Formula; System; Method; Remark; Stable charge state (EF at VBM of monoclinic HfO2) [e]; Equilibrium charge state q for EF at the monoclinic HfO2 CBM [e]
V_O near the interface of m-HfO2 (001) over amorphous SiO2; 0.5 Å into the monoclinic HfO2 from interface 2, at a site bonded to 2 Hf + 1 Si; TASK; "one site in one model; shallow levels aren't counted; includes a wider rearrangement of the stack"; 2; -2